{"formula": "aqueous-phase scission of the silicon–germanium bond in SiH(GeH3)(OH)-GeH3 (a molecular model for SiGe) by HF", "case": "plus 3 explicit H2O, etchant conc. 1 M, proceeding associatively", "xc": "LC-ωPBE-D3(BJ)/SMD//B3LYP-D4", "remark": "this method missed its lab check", "Gibbs free energy of the reactant complex relative to the separated reactants at 25 °C [kJ mol⁻¹]": 14.2, "Gibbs energy change at 25 °C on going from the separated reactants to transition state 1 (Si-F formation accompanied by 2 H transfers) [kJ mol⁻¹]": 55.7, "G_rel of the 1st intermediate (adduct, T = 25 °C, referenced to separated reactants) [kJ mol⁻¹]": 61.3, "ΔG of TS2 vs. separated reactants (Si–Ge cleavage, 25 °C) [kJ mol⁻¹]": 85.9, "Gibbs energy of the 2nd intermediate with respect to the infinitely separated reactants at 25 °C (bond ruptured, new group attached to the centre) [kJ mol⁻¹]": 73.8, "ΔG(separated reactants → product complex) at 25 °C [kJ mol⁻¹]": -73.2}
{"formula": "H2SO4-mediated Si–O bond hydrolysis in Si(OH)2F–OSiH3 (SiO2 cluster model) in water", "case": "with 3 extra water molecules treated explicitly, 1 mol L⁻¹ preassembled etchant, via an associative pathway", "xc": "ωB97M-V/C-PCM//B3LYP-D4", "remark": "this method missed its lab check", "Gibbs free energy of the reactant complex relative to the separated reactants at 25 °C [kJ mol⁻¹]": 17.2, "Gibbs free energy of the first transition state (Si-O bond formation) relative to the separated reactants at 25 °C [kJ mol⁻¹]": 51.9, "G_rel of the 1st intermediate (adduct, T = 25 °C, referenced to separated reactants) [kJ mol⁻¹]": 43.0, "ΔG of TS2 vs. separated reactants (H transfer, 25 °C) [kJ mol⁻¹]": 69.6, "ΔG of the second intermediate vs. separated reactants (adduct, 25 °C) [kJ mol⁻¹]": 71.2, "G(INT3, adduct) − G(separated reactants) at 25 °C [kJ mol⁻¹]": 60.8}
{"formula": "the aqueous cleavage of the Mo-O bond of MoO2(OH)-OMoO2OH (a cluster model of MoO3) by OH⁻", "case": "3 further explicit waters, etchant at 1 mol/L, hydrolysis", "xc": "ωB97M-V/SMD//B3LYP-D4", "remark": "this method missed its lab check; includes the metal's uptake of water; the metal may hold too few waters; forms with a further bridge, which can be much lower, were left out", "Gibbs free energy of the reactant complex relative to the separated reactants at 25 °C [kJ mol⁻¹]": -87.9, "relative Gibbs free energy of the Mo–O cleavage TS at 25 °C (separated reactants = 0) [kJ mol⁻¹]": -63.3, "ΔG(separated reactants → product complex) at 25 °C [kJ mol⁻¹]": -69.2}
{"formula": "cleavage of the Ti–O bond by aqueous F⁻ in the TiF3-OTi(OH)3 cluster model of TiO2", "case": "plus 3 explicit H2O, etchant conc. 1 M, route beginning with attachment of the incoming group to the metal", "xc": "PBE0-D3(BJ)/SMD//B3LYP-D4", "remark": "this method missed its lab check; includes the metal's uptake of water; the metal may hold too few waters; forms with a further bridge, which can be much lower, were left out", "Gibbs free energy of the reactant complex relative to the separated reactants at 25 °C [kJ mol⁻¹]": -30.3, "activation free energy ΔG‡ from the isolated reactants to TS1 at 25 °C (H transfer with formation of the Ti-F bond) [kJ mol⁻¹]": -0.5, "Gibbs energy change at 25 °C from the separated reactants to the first intermediate (bond uncleaved, metal bearing a new group other than water) [kJ mol⁻¹]": -55.4, "Gibbs energy ΔG at 25 °C of transition state 2 (3 hydrogen transfers) referenced to infinitely separated reactants [kJ mol⁻¹]": -11.0, "ΔG of the second intermediate vs. separated reactants (bond intact, new ligand other than H2O on the metal, 25 °C) [kJ mol⁻¹]": -33.3, "Gibbs free energy of TS3 (Ti-O bond cleavage) relative to the separated reactants at 25 °C [kJ mol⁻¹]": -12.2}
{"formula": "the aqueous cleavage of the Si-H bond of SiF3-H by OH⁻", "case": "3 further explicit waters, etchant at 1 mol/L, associative path", "xc": "PBE0-D3(BJ)/SMD//B3LYP-D4", "remark": "this method missed its lab check", "Gibbs free energy of the reactant complex relative to the separated reactants at 25 °C [kJ mol⁻¹]": 34.3, "ΔG(separated reactants → intermediate adduct) at 25 °C [kJ mol⁻¹]": -69.1, "Gibbs energy of the second transition state relative to the separated reactants (Si-O forms, Si-H breaks and 3 H transfers, 25 °C) [kJ/mol]": 23.3, "ΔG(separated reactants → product complex) at 25 °C [kJ mol⁻¹]": -148.3}
{"formula": "the aqueous cleavage of the Si-Ge bond of SiH(SiH3)2-GeH3 (a cluster model of SiGe) by F⁻", "case": "3 further explicit waters, etchant at 1 mol/L, associative path", "xc": "LC-ωPBE-D3(BJ)/SMD//B3LYP-D4", "remark": "this method missed its lab check", "Gibbs free energy of the reactant complex relative to the separated reactants at 25 °C [kJ mol⁻¹]": 33.9, "Gibbs free energy of the first transition state (Si-F bond formation) relative to the separated reactants at 25 °C [kJ mol⁻¹]": 67.1, "G_rel of the 1st intermediate (adduct, T = 25 °C, referenced to separated reactants) [kJ mol⁻¹]": 64.1, "Gibbs energy of the 2nd intermediate with respect to the infinitely separated reactants at 25 °C (bond ruptured, new group attached to the centre) [kJ mol⁻¹]": 105.2, "relative Gibbs energy of TS3 at 25 °C (Si-O bond formation and H transfer, separated reactants = 0) [kJ mol⁻¹]": 111.3, "ΔG(separated reactants → product complex) at 25 °C [kJ mol⁻¹]": 8.6}
{"formula": "the aqueous cleavage of the Sn-O bond of Sn(OH)3-OSi(OH)3 (a cluster model of a silicate of Sn) by F⁻", "case": "3 further explicit waters, etchant at 1 mol/L, a path on which the metal first binds the new group", "xc": "ωB97M-V/SMD//B3LYP-D4", "remark": "this method missed its lab check; includes the metal's uptake of water; the metal may hold too few waters; forms with a further bridge, which can be much lower, were left out", "Gibbs free energy of the reactant complex relative to the separated reactants at 25 °C [kJ mol⁻¹]": -27.8, "Gibbs free energy of the first transition state (Sn-F bond formation) relative to the separated reactants at 25 °C [kJ mol⁻¹]": -12.4, "Gibbs energy change at 25 °C from the separated reactants to the first intermediate (bond uncleaved, metal bearing a new group other than water) [kJ mol⁻¹]": -67.8, "Gibbs energy ΔG at 25 °C of transition state 2 (2 hydrogen transfers) referenced to infinitely separated reactants [kJ mol⁻¹]": -33.8, "ΔG of the second intermediate vs. separated reactants (bond intact, new ligand other than H2O on the metal, 25 °C) [kJ mol⁻¹]": -49.7, "Gibbs free energy of TS3 (Sn-O bond cleavage) relative to the separated reactants at 25 °C [kJ mol⁻¹]": -32.1}
{"formula": "Ge-Ge bond cleavage in GeH2F-GeH3 (a cluster model of germanium) by HF2⁻ in aqueous solution", "case": "plus 3 explicit H2O, etchant conc. 1 M, proceeding associatively", "xc": "PBE0-D3(BJ)/SMD//B3LYP-D4", "remark": "this method missed its lab check", "Gibbs free energy of the reactant complex relative to the separated reactants at 25 °C [kJ mol⁻¹]": 30.9, "G_rel of the 1st intermediate (adduct, T = 25 °C, referenced to separated reactants) [kJ mol⁻¹]": 32.6, "Gibbs energy of the second transition state relative to the separated reactants (Ge-F forms, Ge-Ge breaks and H transfer, 25 °C) [kJ/mol]": 135.4, "Gibbs energy of the 2nd intermediate with respect to the infinitely separated reactants at 25 °C (bond ruptured, new group attached to the centre) [kJ mol⁻¹]": 122.8, "G(TS3, H transfer) − G(isolated reactants) at 25 °C [kJ mol⁻¹]": 124.4, "ΔG(separated reactants → product complex) at 25 °C [kJ mol⁻¹]": 18.4}
{"formula": "aqueous cleavage of the Si-Si bond of SiH3-SiH3 (a cluster model of silicon) by HO2⁻ (keeping its O-O bond)", "case": "plus 3 explicit H2O, etchant conc. 1 M, proceeding associatively", "xc": "LC-ωPBE-D3(BJ)/SMD//B3LYP-D4", "remark": "this method missed its lab check", "Gibbs free energy of the reactant complex relative to the separated reactants at 25 °C [kJ mol⁻¹]": 29.5, "Gibbs free energy of the first transition state (Si-O bond formation) relative to the separated reactants at 25 °C [kJ mol⁻¹]": 33.2, "G_rel of the 1st intermediate (adduct, T = 25 °C, referenced to separated reactants) [kJ mol⁻¹]": 26.3, "Gibbs energy of the 2nd intermediate with respect to the infinitely separated reactants at 25 °C (bond ruptured, new group attached to the centre) [kJ mol⁻¹]": 65.6, "ΔG(separated reactants → TS3) at 25 °C with 2 H transfers in TS3 [kJ mol⁻¹]": 75.2, "ΔG(separated reactants → product complex) at 25 °C [kJ mol⁻¹]": -54.3}
{"formula": "the aqueous oxidation of the Ge-Si bond of Ge(SiH3)(OH)2-SiH3 (a cluster model of SiGe) by H2O2 with F⁻", "case": "3 further explicit waters, etchant at 1 mol/L, its parts already together, multistep oxidation", "xc": "ωB97M-V/SMD//B3LYP-D4", "remark": "this method missed its lab check", "Gibbs free energy of the reactant complex relative to the separated reactants at 25 °C [kJ mol⁻¹]": 15.2, "Gibbs free energy change from the isolated reactants to the first intermediate, in which the bond remains intact, at 25 °C [kJ mol⁻¹]": 2.3, "Gibbs energy of the second transition state relative to the separated reactants (Si-O forms, Ge-Si breaks and H transfer, 25 °C) [kJ/mol]": 33.5, "Gibbs free energy of the second intermediate (bond cleaved, nothing in its place) relative to the separated reactants at 25 °C [kJ mol⁻¹]": -0.2, "Gibbs free energy of TS3 (Si-F bond cleavage) relative to the separated reactants at 25 °C [kJ mol⁻¹]": 51.9, "Gibbs energy of the third intermediate relative to the separated reactants (with the bond broken and nothing in its place, 25 °C) [kJ/mol]": 28.5}
{"formula": "aqueous cleavage of the Si-C bond of Si(OH)3-C≡CH (a cluster model of a low-k film, as made or after a plasma) by HF2⁻", "case": "plus 3 explicit H2O, etchant conc. 1 M, proceeding associatively", "xc": "ωB97M-V/C-PCM//B3LYP-D4", "remark": "this method missed its lab check", "Gibbs free energy of the reactant complex relative to the separated reactants at 25 °C [kJ mol⁻¹]": 2.3, "Gibbs free energy of the first transition state (Si-F bond formation) relative to the separated reactants at 25 °C [kJ mol⁻¹]": 44.1, "G_rel of the 1st intermediate (adduct, T = 25 °C, referenced to separated reactants) [kJ mol⁻¹]": 21.4, "Gibbs energy of the second transition state relative to the separated reactants (Si-C breaks, 25 °C) [kJ/mol]": 58.3, "Gibbs energy of the 2nd intermediate with respect to the infinitely separated reactants at 25 °C (bond ruptured, new group attached to the centre) [kJ mol⁻¹]": 31.0, "ΔG(separated reactants → TS3) at 25 °C with 2 H transfers in TS3 [kJ mol⁻¹]": 38.2}
{"formula": "the aqueous cleavage of the Ge-H bond of Ge(SiH3)(OH)2-H (a cluster model of SiGe) by HF2⁻", "case": "3 further explicit waters, etchant at 1 mol/L, associative path", "xc": "PBE0-D3(BJ)/SMD//B3LYP-D4", "remark": "this method missed its lab check", "Gibbs free energy of the reactant complex relative to the separated reactants at 25 °C [kJ mol⁻¹]": 16.5, "activation free energy ΔG‡ from the isolated reactants to TS1 at 25 °C (H transfer with formation of the Ge-F bond) [kJ mol⁻¹]": 49.9, "ΔG(separated reactants → intermediate adduct) at 25 °C [kJ mol⁻¹]": 40.5, "free energy of the Ge–H cleavage/H-transfer transition state TS2 at 25 °C relative to the reactants at infinite separation [kJ mol⁻¹]": 104.9, "ΔG(separated reactants → product complex) at 25 °C [kJ mol⁻¹]": -5.1}
{"formula": "the aqueous cleavage of the Si-O bond of Si(OH)3-OB(OH)2 (a cluster model of borosilicate glass) by OH⁻", "case": "3 further explicit waters, etchant at 1 mol/L, associative path", "xc": "LC-ωPBE-D3(BJ)/SMD//B3LYP-D4", "remark": "this method missed its lab check", "Gibbs free energy of the reactant complex relative to the separated reactants at 25 °C [kJ mol⁻¹]": -22.7, "activation free energy ΔG‡ from the isolated reactants to TS1 at 25 °C (H transfer with formation of the Si-O bond) [kJ mol⁻¹]": 33.8, "ΔG(separated reactants → intermediate adduct) at 25 °C [kJ mol⁻¹]": 5.1, "ΔG of TS2 vs. separated reactants (Si–O cleavage, 25 °C) [kJ mol⁻¹]": 24.7, "ΔG(separated reactants → product complex) at 25 °C [kJ mol⁻¹]": -24.8}
{"formula": "aqueous-phase attack of the OH⁻ ion that cleaves the Si–N bond of Si(NH2)3-NHSi(OH)3 (a cluster representing silicon nitride)", "case": "plus 3 explicit H2O, etchant conc. 1 M, proceeding associatively", "xc": "ωB97M-V/C-PCM//B3LYP-D4", "remark": "this method missed its lab check", "Gibbs free energy of the reactant complex relative to the separated reactants at 25 °C [kJ mol⁻¹]": -4.6, "activation free energy ΔG‡ from the isolated reactants to TS1 at 25 °C (H transfer with formation of the Si-O bond) [kJ mol⁻¹]": 53.1, "G_rel of the 1st intermediate (adduct, T = 25 °C, referenced to separated reactants) [kJ mol⁻¹]": 35.0, "ΔG of the second intermediate vs. separated reactants (adduct, 25 °C) [kJ mol⁻¹]": -3.7, "ΔG(separated reactants → TS3) at 25 °C with 2 H transfers in TS3 [kJ mol⁻¹]": 27.7, "G(INT3, adduct) − G(separated reactants) at 25 °C [kJ mol⁻¹]": 8.7}
{"formula": "B-O bond breaking by OH⁻(aq) in B2O3 modeled as a B(OH)2-OB(OH)2 cluster", "case": "plus 3 explicit H2O, etchant conc. 1 M, proceeding associatively", "xc": "PBE0-D3(BJ)/SMD//B3LYP-D4", "remark": "this method missed its lab check", "Gibbs free energy of the reactant complex relative to the separated reactants at 25 °C [kJ mol⁻¹]": -16.2, "activation free energy ΔG‡ from the isolated reactants to TS1 at 25 °C (H transfer with formation of the B-O bond) [kJ mol⁻¹]": 26.0, "ΔG(separated reactants → intermediate adduct) at 25 °C [kJ mol⁻¹]": -21.4, "ΔG of TS2 vs. separated reactants (B–O cleavage, 25 °C) [kJ mol⁻¹]": 21.1, "ΔG(separated reactants → product complex) at 25 °C [kJ mol⁻¹]": -24.5}
{"formula": "breaking of the boron–oxygen bond of B(OH)2–OSi(OH)3, a molecular model of borosilicate glass, by the F⁻ anion in water", "case": "plus 3 explicit H2O, etchant conc. 1 M, proceeding associatively", "xc": "ωB97M-V/SMD//B3LYP-D4", "remark": "this method missed its lab check", "Gibbs free energy of the reactant complex relative to the separated reactants at 25 °C [kJ mol⁻¹]": 9.4, "Gibbs free energy of the first transition state (B-F bond formation) relative to the separated reactants at 25 °C [kJ mol⁻¹]": 29.6, "ΔG(separated reactants → intermediate adduct) at 25 °C [kJ mol⁻¹]": -0.3, "ΔG of TS2 vs. separated reactants (B–O cleavage, 25 °C) [kJ mol⁻¹]": 63.3, "ΔG(separated reactants → product complex) at 25 °C [kJ mol⁻¹]": 9.0}
{"formula": "Si-N bond breaking in silicon nitride (modeled by the cluster Si(NH2)2(OH)-NHSiH3) by an aqueous etchant of HF plus HCl", "case": "with 3 extra water molecules treated explicitly, 1 mol L⁻¹ preassembled etchant, via an associative pathway", "xc": "LC-ωPBE-D3(BJ)/SMD//B3LYP-D4", "remark": "this method missed its lab check", "Gibbs free energy of the reactant complex relative to the separated reactants at 25 °C [kJ mol⁻¹]": -29.4, "Gibbs free energy of the first transition state (Si-F bond formation) relative to the separated reactants at 25 °C [kJ mol⁻¹]": -15.1, "G_rel of the 1st intermediate (adduct, T = 25 °C, referenced to separated reactants) [kJ mol⁻¹]": -109.5, "ΔG of the second intermediate vs. separated reactants (adduct, 25 °C) [kJ mol⁻¹]": -93.3, "G(INT3, adduct) − G(separated reactants) at 25 °C [kJ mol⁻¹]": -76.3, "Gibbs free energy change at 25 °C from the separated reactants to transition state 4 (in which 2 H transfers occur) [kJ mol⁻¹]": -69.5}
{"formula": "Ga-As bond breaking by OH⁻(aq) in GaAs modeled as a Ga(OH)2(H2O)-AsH2 cluster", "case": "microsolvated by 4 additional H2O, c(etchant) = 1 mol/L, bond hydrolysis", "xc": "LC-ωPBE-D3(BJ)/SMD//B3LYP-D4", "remark": "this method missed its lab check; includes the metal's uptake of water; the metal may hold too few waters", "Gibbs free energy of the reactant complex relative to the separated reactants at 25 °C [kJ mol⁻¹]": -47.0, "Gibbs energy of the intermediate relative to the separated reactants (with the bond broken and no new group other than water on the metal, 25 °C) [kJ/mol]": 24.2, "ΔG of TS2 vs. separated reactants (H transfer, 25 °C) [kJ mol⁻¹]": 25.8, "ΔG(separated reactants → product complex) at 25 °C [kJ mol⁻¹]": -44.8}
{"formula": "aqueous-phase scission of the Si-C linkage by H3PO4 in the Si(OH)3-CH3 cluster representing a low-κ SiCOH dielectric", "case": "microsolvated by 3 additional H2O, c(etchant) = 1 mol/L, dissociative path", "xc": "ωB97M-V/SMD//B3LYP-D4", "remark": "this method missed its lab check", "Gibbs free energy of the reactant complex relative to the separated reactants at 25 °C [kJ mol⁻¹]": 18.0, "Gibbs energy of the first transition state relative to the separated reactants (Si-C breaks and 2 H transfers, 25 °C) [kJ/mol]": 173.2, "relative Gibbs free energy of the intermediate at 25 °C (bond broken and not replaced, separated reactants = 0) [kJ mol⁻¹]": 138.4, "relative Gibbs energy of TS2 at 25 °C (forming Si–O bond, 4 H transfers, separated reactants = 0) [kJ mol⁻¹]": 151.1, "ΔG(separated reactants → product complex) at 25 °C [kJ mol⁻¹]": -72.9}
{"formula": "the aqueous cleavage of the Ga-N bond of Ga(OH)2(H2O)-NHGa(OH)2(H2O) (a cluster model of GaN) by HCl", "case": "3 further explicit waters, etchant at 1 mol/L, its parts already together, a path on which the metal first binds the new group", "xc": "PBE0-D3(BJ)/SMD//B3LYP-D4", "remark": "this method missed its lab check; includes the metal's uptake of water; the metal may hold too few waters; forms with a further bridge, which can be much lower, were left out", "Gibbs free energy of the reactant complex relative to the separated reactants at 25 °C [kJ mol⁻¹]": -26.5, "Gibbs free energy of the intermediate (bond intact, new non-water ligand on the metal) relative to the separated reactants at 25 °C [kJ mol⁻¹]": -58.9, "ΔG of TS2 vs. separated reactants (Ga–N cleavage, 25 °C) [kJ mol⁻¹]": 1.8, "ΔG(separated reactants → product complex) at 25 °C [kJ mol⁻¹]": -66.6}
{"formula": "the aqueous cleavage of the Si-Si bond of SiH(SiH3)2-SiH3 (a cluster model of silicon) by NH3", "case": "3 further explicit waters, etchant at 1 mol/L, direct path with no adduct", "xc": "LC-ωPBE-D3(BJ)/SMD//B3LYP-D4", "remark": "this method missed its lab check", "Gibbs free energy of the reactant complex relative to the separated reactants at 25 °C [kJ mol⁻¹]": 28.6, "Gibbs energy of the transition state relative to the separated reactants (Si-N forms, Si-Si breaks and H transfer, 25 °C) [kJ/mol]": 160.7, "ΔG(separated reactants → product complex) at 25 °C [kJ mol⁻¹]": 21.8}
{"formula": "the aqueous cleavage of the Al-O bond of [Al(OH)3-OSi(OH)3]⁻ (a cluster model of a silicate of Al) by HF2⁻", "case": "3 further explicit waters, etchant at 1 mol/L, a path on which the metal first binds the new group", "xc": "r²SCAN-D4/SMD//B3LYP-D4", "remark": "this method missed its lab check; continuum solvation is poor at so high a charge; includes the metal's uptake of water; the metal may hold too few waters; forms with a further bridge, which can be much lower, were left out", "Gibbs free energy of the reactant complex relative to the separated reactants at 25 °C [kJ mol⁻¹]": -9.7, "Gibbs free energy of the first transition state (Al-F bond formation) relative to the separated reactants at 25 °C [kJ mol⁻¹]": 16.9, "Gibbs energy change at 25 °C from the separated reactants to the first intermediate (bond uncleaved, metal bearing a new group other than water) [kJ mol⁻¹]": -38.7, "Gibbs free energy change ΔG on going from the separated reactants to the second TS (Al–F bond formation) at 25 °C [kJ mol⁻¹]": -11.8, "ΔG of the second intermediate vs. separated reactants (bond intact, new ligand other than H2O on the metal, 25 °C) [kJ mol⁻¹]": -32.9, "Gibbs free energy of TS3 (Al-O bond cleavage) relative to the separated reactants at 25 °C [kJ mol⁻¹]": 9.6}
{"formula": "Si-Si cleavage reaction between F⁻(aq) and the SiH2(SiH3)-SiH3 cluster model of silicon", "case": "no further explicit waters, etchant at 1 mol/L", "xc": "DLPNO-CCSD(T)/CBS//B3LYP-D4 plus ωB97M-V/SMD solvation", "remark": "this method missed its lab check; with so few waters the separated reactants lie too high, so the etchant seems too reactive", "Gibbs free energy of the reactant complex relative to the separated reactants at 25 °C [kJ mol⁻¹]": 16.5, "ΔG(separated reactants → product complex) at 25 °C [kJ mol⁻¹]": 19.3}
{"formula": "cleavage of the Si–Ge bond by aqueous F⁻ in the SiH(GeH3)(SiH3)-GeH3 cluster model of SiGe", "case": "plus 3 explicit H2O, etchant conc. 1 M, proceeding associatively", "xc": "PBE0-D3(BJ)/SMD//B3LYP-D4", "remark": "this method missed its lab check", "Gibbs free energy of the reactant complex relative to the separated reactants at 25 °C [kJ mol⁻¹]": 35.4, "Gibbs free energy of the first transition state (Si-F bond formation) relative to the separated reactants at 25 °C [kJ mol⁻¹]": 63.6, "G_rel of the 1st intermediate (adduct, T = 25 °C, referenced to separated reactants) [kJ mol⁻¹]": 57.5, "Gibbs energy of the 2nd intermediate with respect to the infinitely separated reactants at 25 °C (bond ruptured, new group attached to the centre) [kJ mol⁻¹]": 82.9, "relative Gibbs energy of TS3 at 25 °C (Si-O bond formation and H transfer, separated reactants = 0) [kJ mol⁻¹]": 104.7, "ΔG(separated reactants → product complex) at 25 °C [kJ mol⁻¹]": 15.4}
{"formula": "aqueous-phase scission of the gallium–oxygen bond in Ga(OH)2(H2O)-OGa(OH)2(H2O) (a molecular model for Ga2O3) by H2SO4", "case": "route starting with metal binding of the new group, in 1 M pre-associated etchant with 3 extra explicit solvent waters", "xc": "LC-ωPBE-D3(BJ)/SMD//B3LYP-D4", "remark": "this method missed its lab check; includes the metal's uptake of water; the metal may hold too few waters; forms with a further bridge, which can be much lower, were left out", "Gibbs free energy of the reactant complex relative to the separated reactants at 25 °C [kJ mol⁻¹]": -35.7, "Gibbs free energy of the first transition state (Ga-O bond formation) relative to the separated reactants at 25 °C [kJ mol⁻¹]": -12.7, "Gibbs free energy of the intermediate (bond intact, new non-water ligand on the metal) relative to the separated reactants at 25 °C [kJ mol⁻¹]": -61.0, "ΔG of TS2 vs. separated reactants (Ga–O cleavage, 25 °C) [kJ mol⁻¹]": -3.2, "ΔG(separated reactants → product complex) at 25 °C [kJ mol⁻¹]": -38.2}
{"formula": "the aqueous cleavage of the Si-O bond of Si(OH)3-OSi(OH)3 (a cluster model of SiO2) by HF2⁻", "case": "6 further explicit waters, etchant at 1 mol/L, associative path", "xc": "ωB97M-V/SMD//B3LYP-D4", "remark": "this method missed its lab check", "Gibbs free energy of the reactant complex relative to the separated reactants at 25 °C [kJ mol⁻¹]": 2.3, "Gibbs free energy of the first transition state (Si-F bond formation) relative to the separated reactants at 25 °C [kJ mol⁻¹]": 45.0, "ΔG(separated reactants → intermediate adduct) at 25 °C [kJ mol⁻¹]": 19.7, "G(TS2) − G(separated reactants) for Si–O bond breaking with H transfer at 25 °C [kJ mol⁻¹]": 40.4, "ΔG(separated reactants → product complex) at 25 °C [kJ mol⁻¹]": 6.8}
{"formula": "silicon–hydrogen bond hydrolysis by liquid water for silicon modeled as a SiH(SiH3)2-H cluster", "case": "associative mechanism, in pure water, 4 extra water molecules treated explicitly", "xc": "LC-ωPBE-D3(BJ)/SMD//B3LYP-D4", "remark": "this method missed its lab check", "Gibbs free energy of the reactant complex relative to the separated reactants at 25 °C [kJ mol⁻¹]": 23.9, "ΔG(separated reactants → intermediate adduct) at 25 °C [kJ mol⁻¹]": 120.1, "Gibbs energy ΔG of the second TS (silicon–hydrogen bond cleavage and 2 hydrogen transfers) relative to the separate reactants at 25 °C [kJ mol⁻¹]": 121.9, "ΔG(separated reactants → product complex) at 25 °C [kJ mol⁻¹]": -24.2}
{"formula": "Si-Ge bond breaking by OH⁻(aq) in SiGe modeled as a Si(GeH3)(OH)2-GeH3 cluster", "case": "plus 3 explicit H2O, etchant conc. 1 M, proceeding associatively", "xc": "LC-ωPBE-D3(BJ)/SMD//B3LYP-D4", "remark": "this method missed its lab check", "Gibbs free energy of the reactant complex relative to the separated reactants at 25 °C [kJ mol⁻¹]": -4.2, "Gibbs free energy of the first transition state (Si-O bond formation) relative to the separated reactants at 25 °C [kJ mol⁻¹]": 48.3, "G_rel of the 1st intermediate (adduct, T = 25 °C, referenced to separated reactants) [kJ mol⁻¹]": 14.7, "Gibbs energy of the 2nd intermediate with respect to the infinitely separated reactants at 25 °C (bond ruptured, new group attached to the centre) [kJ mol⁻¹]": -21.1, "G(TS3, H transfer) − G(isolated reactants) at 25 °C [kJ mol⁻¹]": -10.1, "ΔG(separated reactants → product complex) at 25 °C [kJ mol⁻¹]": -99.1}
{"formula": "hydrolytic Si–N scission by liquid H2O in a Si(NH2)(OH)2-N(SiH3)2 cluster representing silicon nitride", "case": "associative mechanism, in pure water, 3 extra water molecules treated explicitly", "xc": "r²SCAN-D4/SMD//B3LYP-D4", "remark": "this method missed its lab check", "Gibbs free energy of the reactant complex relative to the separated reactants at 25 °C [kJ mol⁻¹]": 6.4, "Gibbs energy change at 25 °C on going from the separated reactants to transition state 1 (Si-O formation accompanied by 2 H transfers) [kJ mol⁻¹]": 44.7, "G_rel of the 1st intermediate (adduct, T = 25 °C, referenced to separated reactants) [kJ mol⁻¹]": -0.5, "ΔG of the second intermediate vs. separated reactants (adduct, 25 °C) [kJ mol⁻¹]": 44.4, "ΔG(separated reactants → product complex) at 25 °C [kJ mol⁻¹]": -41.0}
{"formula": "aqueous cleavage of the Si-O bond of SiF-O at a corner of the cage Si4O6, whose other corners bear H (a cluster model of SiO2) by HF", "case": "plus 3 explicit H2O, etchant conc. 1 M, proceeding associatively", "xc": "ωB97M-V/C-PCM//B3LYP-D4", "remark": "this method missed its lab check", "Gibbs free energy of the reactant complex relative to the separated reactants at 25 °C [kJ mol⁻¹]": 28.7, "activation free energy ΔG‡ from the isolated reactants to TS1 at 25 °C (H transfer with formation of the Si-F bond) [kJ mol⁻¹]": 43.0, "ΔG(separated reactants → intermediate adduct) at 25 °C [kJ mol⁻¹]": 22.0, "G(TS2) − G(separated reactants) for Si–O bond breaking with H transfer at 25 °C [kJ mol⁻¹]": 12.3, "ΔG(separated reactants → product complex) at 25 °C [kJ mol⁻¹]": -50.9}
{"formula": "hydrolytic Si–N scission by liquid H2O in a Si(NHSiH3)(NH2)2-NH2 cluster representing silicon nitride", "case": "associative mechanism, in pure water, 3 extra water molecules treated explicitly", "xc": "ωB97M-V/SMD//B3LYP-D4", "remark": "this method missed its lab check", "Gibbs free energy of the reactant complex relative to the separated reactants at 25 °C [kJ mol⁻¹]": 11.0, "Gibbs free energy of the first transition state (Si-O bond formation) relative to the separated reactants at 25 °C [kJ mol⁻¹]": 78.0, "G_rel of the 1st intermediate (adduct, T = 25 °C, referenced to separated reactants) [kJ mol⁻¹]": -7.4, "ΔG of TS2 vs. separated reactants (H transfer, 25 °C) [kJ mol⁻¹]": 18.6, "ΔG of the second intermediate vs. separated reactants (adduct, 25 °C) [kJ mol⁻¹]": 1.6, "G(INT3, adduct) − G(separated reactants) at 25 °C [kJ mol⁻¹]": -17.9}
{"formula": "acidic Ga–P hydrolysis (cluster: Ga(OH)2(H2O)-PH2, model for: GaP, etchant: aq. H3O⁺)", "case": "microsolvated by 4 additional H2O, c(etchant) = 1 mol/L, bond hydrolysis", "xc": "PBE0-D3(BJ)/SMD//B3LYP-D4", "remark": "this method missed its lab check; includes the metal's uptake of water; the metal may hold too few waters", "Gibbs free energy of the reactant complex relative to the separated reactants at 25 °C [kJ mol⁻¹]": -29.1, "relative Gibbs free energy of transition state 1 (H transfer, 25 °C, separated reactants = 0) [kJ mol⁻¹]": 27.9, "free energy of the intermediate with respect to the isolated reactants at 25 °C (bond unbroken, no new group on the metal center except water) [kJ mol⁻¹]": -5.0, "ΔG(separated reactants → product complex) at 25 °C [kJ mol⁻¹]": -20.3}